Simulation summary

Calculations on LaNi2Sn in Pnma with r²SCAN yield a number of electrons in occupied 5s states per Sn atom of 1.4, a band center ε_5s − EF of occupied Sn states of -8.21 eV, a number of electrons in occupied 5p states per Sn atom of 3.0 and a band center ε_5p − EF of occupied Sn states of -3.14 eV.
With r2SCAN+U shifted to the HSE06 gap, we obtain for orthorhombic KNiVO4·H2O in Pmn2_1 a direct-transition absorption onset at α = 1 × 10⁴ cm⁻¹ of 4.69 eV, a calculated onset–gap separation (E_onset − E_gap) of 0.06 eV, a direct-transition absorption onset at α = 10 × 10⁴ cm⁻¹ of 4.71 eV, a direct optical absorption coefficient α at λ = 589 nm of 0.00 per μm and an ideal solar cell efficiency for a 0.5 μm thick absorber with direct absorption only of 0.0 %.